DFT results

PdAu in #166, Ag_Au, in-plane biaxial strain of -0.5%, (0001) orientation (pseudocubic {111}), 1-in-16 substitution | DFT (PBEsol) (remark: doubtful) | electronic DOS in a window of about ±0.4 eV centered on the Fermi energy: 0.644 states/eV per atom
HfZrMo4 in #216, Ta_Zr, 1 out of 4 | optB88-vdW | electronic DOS in a window of about ±0.4 eV centered on the Fermi energy: 0.614 states/eV per atom
YScCu2 in #123 | AM05 | electronic DOS in a window of about ±0.4 eV centered on the Fermi energy: 0.758 states/eV per atom | shear modulus (VRH average): 41.40 GPa | Young's modulus E in the Hill approximation: 107.6 GPa
WRu3O8 in #10 | DFT (PBE) | electronic DOS in a window of about ±0.4 eV centered on the Fermi energy: 0.635 states/eV per atom